Computed values

| crystal | symmetry | system | functional | remark | result |
|---|---|---|---|---|---|
| Au(SeO3)Cl | P-1 | oxygen self-interstitial (O_i) | r²SCAN+rVV10 with HSE06 band edges | - | unpaired electron count at charge +1 1; unpaired electron count at charge 0 0.00 |
| antifluorite sodium sulfide | Fm-3m | substitutional calcium impurity at the sodium site (CaNa) | HSE06 | - | E(0/+) - E_VBM 3.42 eV; E_CBM - E(0/+) 0.11 eV |
| heazlewoodite (nickel subsulfide) | - | (01-12) surface plane, outermost layer a half-occupied layer of S, subsurface Ni | r2SCAN | - | workfunction 5.02 eV |
| Li6Nb2O7 (001) | P-1 | outermost layer Li, subsurface O | r2SCAN | The ionisation energy lies outside the usual range, so it may be wrong | surface formation energy 0.63 J/m^2 |
| scheelite-type SrZnF4 | - | strontium monovacancy (VSr) | r²SCAN with HSE06 band edges | - | unpaired electron count at charge 0 0.00; unpaired electron count at charge -1 1; unpaired electron count at charge -2 0.00 |
| Nb9WO25 (10-1) | C2 | outermost layer O, subsurface Nb, O (out of NbO), a half-occupied layer of O, Nb (out of NbO), O, O and O | r²SCAN+U | - | outward relaxation of surface O atoms relative to the slab center 0.22 Å |
| La3TiBi5 (10-11) | P63/mcm | outermost layer a half-occupied layer of LaBi, subsurface Bi | r²SCAN+rVV10 | - | average surface stress (f_xx + f_yy)/2 (positive in tension) 0.7 N/m |
| bixbyite yttrium oxide | - | substitutional lithium impurity at the yttrium site (LiY), position 8a, x/a = 0, y/b = 0, z/c = 0 | r²SCAN with HSE06 band edges | - | unpaired electron count at charge +2 0.00; unpaired electron count at charge +1 1; unpaired electron count at charge 0 0.00; unpaired electron count at charge -1 1; unpaired electron count at charge -2 0.00 |
| Fe1.25V0.75O3 | R-3c | random-alloy phase | r²SCAN+U | - | cell volume per atom 10.2 A^3/atom |
| ordered Mg0.2Zn0.8S | P3m1 | substitutional lithium impurity at the magnesium site (LiMg), lattice site 1a (0 0 0), growth environment most favourable for its incorporation | r²SCAN with HSE06 band edges | further charges may be stable | formation energy with the Fermi level at midgap -0.22 eV |
| CaV3O8 (001) | C2/m | outermost layer a half-occupied layer of Ca, subsurface O | r²SCAN+U | - | surface formation energy 0.69 J/m^2 |
| SrWO4 | P4/nbm | N on O's site | r²SCAN with HSE06 band edges | - | 300 K emission peak width (FWHM) for capture of a CBM electron by the 0 charge state 0.71 eV |
| zinc selenide | - | lithium-nitrogen pair (LiZn–NSe) | HSE06 | - | E_b (Fermi level in the middle of the gap, isolated defects minus complex) -0.62 eV; E_b (Fermi level at the conduction band minimum, isolated defects minus complex) -0.62 eV; E_b (neutral defects, isolated defects minus complex) 0.38 eV |
| ZrNi4Ag (111) | F-43m | outermost layer Ag, subsurface Ni and, on the other side, outermost layer 3 Ni, subsurface Zr | r2SCAN | - | γ_avg 2.22 J/m^2; average of the principal surface stresses (mean of both faces, tension positive) 1.9 N/m |
| tetragonal CuRh2O4 | - | neutral rhodium monovacancy (VRh), Rh-rich regime | r2SCAN | - | unrelaxed E_form 3.33 eV; change in net magnetic moment -0.4 μB |
| barium manganese carbonate (01-12) | R-3 | outermost layer O, subsurface C, O, O and BaMn, from the bulk band edges | HSE06 | - | electron affinity (EA) 1.90 eV |
| Au3(AsF6)2F6 | P21/c | - | r²SCAN+rVV10 | - | area-normalized exfoliation energy 19.5 meV/Å²; E_exf per atom 34 meV atom⁻¹; exfoliation energy without layer relaxation 24.6 meV/Å²; single-layer ionisation potential 9.38 eV |
| Cr3AlB4 | Pmmm | (001) surface, ending in Cr over B | r2SCAN | - | workfunction 4.30 eV |
| zinc-blende InP | F-43m | C on P's site next to a vacancy of In | HSE06 | C_P–v_In can rearrange into a lower defect; v_In can rearrange into a lower defect | E_b (C_P (q = -1) + V_In (q = -2) ⇌ (C_P-V_In) (q = -3), isolated defects minus complex) -0.26 eV |
| LaMg2ZnP3 (0001) | P63/mmc | outermost layer a half-occupied layer of ZnP, subsurface Mg, from the bulk band edges | r2SCAN | - | IP 4.29 eV |
| Mg3ZnSe4 | P-43m | Mg vacancy | r²SCAN+rVV10 with HSE06 band edges | further charges may be stable | unpaired electron count at charge +2 0.00; unpaired electron count at charge -1 1; unpaired electron count at charge -2 0.00 |
| Ba2Cd2Sb3 (001) | C2/m | outermost layer Ba, subsurface Sb, from the bulk band edges | r²SCAN+rVV10 | - | electron affinity (EA) 2.92 eV |
| alpha-quartz silica | P3221 | hafnium-sulfur pair (HfSi–SO) | HSE06 | some electrons of Hf_Si–S_O(-2) may be the host's own; the host may rearrange around Hf_Si–S_O(-2) | net magnetic moment of the defect with charge -2 0 μB |
| PbF2 | Fm-3m | (111) surface, ending in F over Pb | r2SCAN | - | occupied surface-state energy relative to the VBM 0.32 eV; average surface stress (f_xx + f_yy)/2 (positive in tension) 0.3 N/m |
| BaZn2F6 (10-10) | P-31m | outermost layer 2 F, subsurface Zn, from the bulk band edges | HSE06 | - | electron affinity (EA) 2.23 eV |
| BaTa2V2O11 | R-3m | oxygen monovacancy (v_O), Wyckoff position 9d at (0.5, 0, 0.5) | r²SCAN with HSE06 band edges | further charges may be stable; By its imaginary polar vibration the perfect crystal would distort at 0 K, and these numbers are for the undistorted form | unpaired electron count at charge +2 0.00; unpaired electron count at charge +1 1 |
| holmium tantalate | C2/c | substitutional zirconium impurity at the holmium site (ZrHo) | HSE06 | 4f levels left out | E(0/+) - E_VBM 5.04 eV; E_CBM - E(0/+) 0.68 eV; E(−/0) - E_VBM 5.36 eV; E_CBM - E(−/0) 0.36 eV |
| double perovskite strontium copper tungstate (112) | - | outermost layer a half-occupied layer of O, subsurface O, from the bulk band edges | HSE06 | - | IP 7.15 eV |
| strontium gallate | P21/c | gallium self-interstitial (Ga_i), in the growth environment that most promotes this defect | r²SCAN with HSE06 band edges | further charges may be stable | formation energy with the Fermi level at midgap -0.23 eV |
| strontium orthogermanate | Fddd | oxygen self-interstitial (O_i) | DD-RSH-CAM | - | E(2−/−) - E_VBM 5.31 eV; E_CBM - E(2−/−) 2.00 eV |
| yttrium oxyfluoride | Pnma | yttrium monovacancy (VY), in the growth environment that most promotes this defect | r²SCAN with HSE06 band edges | further charges may be stable | formation energy with the Fermi level at midgap 1.71 eV |
| SrAu2P4 | Fddd | (013) surface, ending in half a plane of SrAu2 over P | r2SCAN | - | outward relaxation of surface Sr atoms relative to the slab center -0.51 Å; outward relaxation of surface Au atoms relative to the slab center -0.48 Å |